InGaZnO4 (IGZO) (P2/m), W on the In site neighboring Sn on the Ga site, alloy in an ordered configuration
functional: DFT-HSE06
remark: Sn_Ga–W_In(+3) can rearrange into a lower defect
complex binding energy (positive means attraction) for Sn_Ga^+ + W_In^2+ → (Sn_Ga–W_In)^3+: -0.55 eV

B2BaRh2 (I4/mmm), B vacancy hopping, path: the easiest that leads in all three directions
functional: r2SCAN on a learned potential's paths
migration barrier E_m for 3D percolation: 4.49 eV

4H-silicon carbide, Ti on the Si site neighboring a C antisite on the Si site
functional: DFT-HSE06
complex binding energy (positive means attraction) for C_Si^0 + Ti_Si^0 → (C_Si–Ti_Si)^0: 0.08 eV
complex binding energy (positive means attraction) for C_Si^0 + Ti_Si^- → (C_Si–Ti_Si)^-: 0.26 eV

SrBe2N2 (I4/mcm), Eu on Sr's site, in the growth that favours it most
functional: r2SCAN with HSE06 band edges
formation energy in the +1 charge state with the Fermi level at the valence band maximum: -1.47 eV
formation energy in the 0 charge state with the Fermi level at the valence band maximum: -0.02 eV

Cu2O2Sr (I41/amd), O vacancy defect
functional: DFT-HSE06
(2+/+) level relative to the valence band maximum: 0.18 eV
(2+/+) level's depth below the conduction band minimum: 3.01 eV
(+/0) level relative to the valence band maximum: 0.72 eV
(+/0) level's depth below the conduction band minimum: 2.47 eV

(011)-oriented Cu4P3Se4 surface (P-1), terminated by Se over Cu, from the bulk band edges
functional: DFT-r2SCAN
E_vac − E_CBM: 3.85 eV

(102)-oriented BeCu2Se4Sn surface (I-4), terminated by half a layer of Se over 2 Se and, on the other side, terminated by half a layer of Se over Cu2BeSnSe
functional: DFT-r2SCAN
mean surface excess energy per unit area: 0.55 J m-2
isotropic part of the mean tensile surface stress: 0.6 N/m

HfTa2Te6 (C2/m)
functional: r2SCAN+rVV10
theoretical band gap: 0.00 eV

wurtzite GaSb (P63mc), self-trapped hole
functional: r2SCAN+rVV10
remark: no self-trapped carrier was found
energy gain of the trapped state over the delocalized state: 0.00 eV

HfIrMnZr (F-43m), neutral Mn vacancy defect, Mn-rich
functional: DFT-r2SCAN
unrelaxed E_form: 0.08 eV
net moment change: 0.0 μB

SrSi(AsO4)2 (C2/m), (11-2) surface, ending in O over O
functional: DFT-r2SCAN
occupied surface-state energy relative to the VBM: 0.31 eV
average surface stress (f_xx + f_yy)/2 (positive in tension): 1.3 N/m

AuAsO4 (C2/c), (10-1) surface, ending in O over O and AuAs, from the bulk band edges
functional: DFT-HSE06
IP: 9.45 eV

β-gallium oxide, interstitial Cl diffusion, singly positive
functional: DFT-HSE06
migration energy (E_m) parallel to [0 1 0]: 0.32 eV

MnCrO4 (manganese chromate) (Cmcm), (011) face, terminated by 4 O over Cr, from the bulk band edges
functional: DFT-HSE06
E_vac − E_CBM: 5.62 eV

CdZnS2 (P-4m2), Li on Zn's site, in the growth that favours it most
functional: r2SCAN with HSE06 band edges
remark: further charges may be stable
formation energy (E_F = E_g/2): 0.13 eV

As4CdIn4S (R3m), Cd antisite on the In site, at (0, 0, 0.4) on Wyckoff site 3a, growth optimized to form this defect
functional: r2SCAN+rVV10 with HSE06 band edges
formation energy in the 0 charge state with the Fermi level at the valence band maximum: 0.43 eV
formation energy in the -1 charge state with the Fermi level at the valence band maximum: 0.46 eV